PET-OMat-S (machine-learned potential) gives Sn substituting for In in Au5InGe in P4/mmm (1 in 4) a substitution energy of 0.21 eV. PBEsol predicts that Ac1 I1 O2 Sr1 in No. 107 has an elastic constant C44 of 7.01 GPa, a Poisson's ratio (Hill average) of 0.291, a longitudinal speed of sound in a polycrystal of 3.034 km/s, a transverse speed of sound in a polycrystal of 1.647 km/s and an elastic Debye temperature of 187.6 K. optB86b-vdW predicts that a (001)-oriented Rb1 Sb1 surface in No. 19 (19.1 Å film) has a calculated smallest direct gap of 0.705 eV. Experimentally, bulk Rb1 Sb1 (P212121) has a band gap of 0.88 eV. r2SCAN gives Br4 Cs1 S1 Ta1 in No. 5 a calculated band gap of 2.25 eV.